Si2H6* → SiH3SiH2* + H* on Rh(111) with 2.5 Me-amd per nm², 1.57 nm² cell, Me-amd: N,N'-dimethylacetamidinate; harmonic transition-state theory on RPBE//rev-vdW-DF2 (remark: it may split as it lands; the saddle has no imaginary mode on a rigid slab; the saddle is mainly another motion than the bond's breaking; further bonds break past the saddle; the reactant is unbound in this method, so this means little); base-10 logarithm of the forward reaction rate constant in s⁻¹ at 200 °C: 3.2; base-10 logarithm of the forward reaction rate constant in s⁻¹ at 300 °C: 4.6; base-10 logarithm of the forward reaction rate constant in s⁻¹ at 400 °C: 5.6
the reaction TiCl4* → TiCl3* + Cl* on Si-terminated C54-TiSi2(111) precovered with 17.6 H per nm², 1.36 nm² cell; harmonic transition-state theory on r²SCAN+rVV10//rev-vdW-DF2 (remark: the same calculation in rev-vdW-DF2 missed its lab check on clean surfaces' barriers; the surface itself rearranges; the layer has a lower arrangement that the search missed; the barrier may be too high, as the path starts above the reactants' lowest state; the search may have missed a lower arrangement of the layer; may include a further rebuilding of the surface; may be too fast, as any rise to the separated fragments isn't counted); base-10 logarithm of the forward reaction rate constant in s⁻¹ at 200 °C: 4.5; base-10 logarithm of the forward reaction rate constant in s⁻¹ at 300 °C: 5.9; base-10 logarithm of the forward reaction rate constant in s⁻¹ at 400 °C: 6.8
surface reaction Al(C2H5)2(ads) + RuCl4(ads) → Al(C2H5)2Cl(ads) + RuCl3(ads) on Al/Ru-terminated RuAl(110); harmonic transition-state theory on r²SCAN+rVV10//rev-vdW-DF2 (remark: the same calculation in rev-vdW-DF2 missed its lab check on barriers; the slab's lower magnetic state isn't used); log10 k_fwd (s⁻¹ per site, unit coverages) at 200 °C: 8.1; log10 k_fwd (s⁻¹ per site, unit coverages) at 300 °C: 8.9; log10 k_fwd (s⁻¹ per site, unit coverages) at 400 °C: 9.5; log10(k_rev/s⁻¹) at 300 °C, per site at unit coverages: 10.1
the reaction CH3O* → CH3* + O* on Hf/N-terminated HfN(100); harmonic transition-state theory on optB88-vdW//rev-vdW-DF2 (remark: the same calculation in rev-vdW-DF2 missed its lab check on barriers); base-10 logarithm of the forward reaction rate constant in s⁻¹ at 200 °C: -7.4; base-10 logarithm of the forward reaction rate constant in s⁻¹ at 300 °C: -4.0; base-10 logarithm of the forward reaction rate constant in s⁻¹ at 400 °C: -1.6; log10(k_rev/s⁻¹) at 300 °C, per site at unit coverages: -10.4
surface step H2O* + I* → HI* + OH* on the Si/Ti-terminated (0001) face of Ti5Si3; harmonic transition-state theory on rev-vdW-DF2 (remark: this method missed its lab check on barriers; the program warned about an electronic state; only an estimate, as no saddle converged); log10 k_fwd (s⁻¹ per site, unit coverages) at 200 °C: -1.1; log10 k_fwd (s⁻¹ per site, unit coverages) at 300 °C: 1.3; log10 k_fwd (s⁻¹ per site, unit coverages) at 400 °C: 3.0; log10(k_rev/s⁻¹) at 300 °C, per site at unit coverages: 6.1
BF* dissociation to B* and F* on the Ir(100) surface; harmonic transition-state theory on RPBE//rev-vdW-DF2; base-10 logarithm of the forward reaction rate constant in s⁻¹ at 200 °C: -8.2; base-10 logarithm of the forward reaction rate constant in s⁻¹ at 300 °C: -4.6; base-10 logarithm of the forward reaction rate constant in s⁻¹ at 400 °C: -2.0; log10(k_rev/s⁻¹) at 300 °C, per site at unit coverages: 7.3
reaction MoBr4* + SiI3* → MoBr3* + SiBrI3* on Si-terminated hexagonal MoSi2(10-11); harmonic transition-state theory on r²SCAN+rVV10//rev-vdW-DF2 (remark: the same calculation in rev-vdW-DF2 missed its lab check on barriers; the surface itself rearranges; an adsorbate has partly split; close to its periodic image, so may depend on the cell's size; the path's real top is probably higher; only an estimate, as no saddle converged; further bonds break past the saddle); log10 k_fwd (s⁻¹ per site, unit coverages) at 200 °C: 0.6; log10 k_fwd (s⁻¹ per site, unit coverages) at 300 °C: 2.7; log10 k_fwd (s⁻¹ per site, unit coverages) at 400 °C: 4.2
the reaction Ru(Me-amd)2(CO)2* → Ru(Me-amd)2(CO)* + CO* on Ru(0001) precovered with 7.5 O per nm², 1.59 nm² cell, Me-amd: N,N'-dimethylacetamidinate; harmonic transition-state theory on rev-vdW-DF2 (remark: this method missed its lab check on clean surfaces' barriers; the barrier may be far too high, as the path may not begin at the reactant's lowest pose; may be too fast, as any rise to the separated fragments isn't counted); base-10 logarithm of the forward reaction rate constant in s⁻¹ at 200 °C: 5.1; base-10 logarithm of the forward reaction rate constant in s⁻¹ at 300 °C: 6.5; base-10 logarithm of the forward reaction rate constant in s⁻¹ at 400 °C: 7.5; log10 of the probability of reaction per impinging gas molecule at 300 °C, provided the layer does not block it: 0.0
elementary step SiH2OCH3(ad) → CH3O(ad) + SiH2(ad) on HfSi(210) terminated by Si atoms (axis order b < c < a); harmonic transition-state theory on optB88-vdW//rev-vdW-DF2 (remark: the same calculation in rev-vdW-DF2 missed its lab check on barriers); base-10 logarithm of the forward reaction rate constant in s⁻¹ at 200 °C: 8.8; base-10 logarithm of the forward reaction rate constant in s⁻¹ at 300 °C: 9.7; base-10 logarithm of the forward reaction rate constant in s⁻¹ at 400 °C: 10.3; log10(k_rev/s⁻¹) at 300 °C, per site at unit coverages: 7.0
surface reaction SiH3CH3_ad → SiH2CH3_ad + H_ad on Si-terminated TaSi2(10-12) in the presence of 17.7 coadsorbed Ta per nm², periodic surface cell of 1.53 square nanometres; harmonic transition-state theory on r²SCAN+rVV10//rev-vdW-DF2 (remark: the same calculation in rev-vdW-DF2 missed its lab check on clean surfaces' barriers; it may split as it lands; the layer has a lower arrangement that the search missed; further bonds break past the saddle); base-10 logarithm of the forward reaction rate constant in s⁻¹ at 200 °C: 9.7; base-10 logarithm of the forward reaction rate constant in s⁻¹ at 300 °C: 10.3; base-10 logarithm of the forward reaction rate constant in s⁻¹ at 400 °C: 10.7
the reaction COOH* → CO2* + H* on Al-terminated NiAl(100); harmonic transition-state theory on r²SCAN+rVV10//rev-vdW-DF2 (remark: the same calculation in rev-vdW-DF2 missed its lab check on barriers); base-10 logarithm of the forward reaction rate constant in s⁻¹ at 200 °C: 5.8; base-10 logarithm of the forward reaction rate constant in s⁻¹ at 300 °C: 7.0; base-10 logarithm of the forward reaction rate constant in s⁻¹ at 400 °C: 7.8; log10(k_rev/s⁻¹) at 300 °C, per site at unit coverages: -3.9
Mo(C6H6)2* fragmentation step giving Mo(C6H6)* + C6H6* on an Mo(111) slab; harmonic transition-state theory on RPBE//rev-vdW-DF2 (remark: the path may rise further; only an estimate, as no saddle converged; the reactant is unbound in this method, so this means little); base-10 logarithm of the forward reaction rate constant in s⁻¹ at 200 °C: -2.7; base-10 logarithm of the forward reaction rate constant in s⁻¹ at 300 °C: 0.1; base-10 logarithm of the forward reaction rate constant in s⁻¹ at 400 °C: 2.0